| formula | symmetry | functional | computed band gap [eV] |
|---|---|---|---|
| ytterbium chromite | Pnma, No. 62 | hybrid DFT (HSE06) | 3.57 |
| CoIr3Ru2 | P2_1/m, No. 11 | hybrid DFT (HSE06) | 0.00 |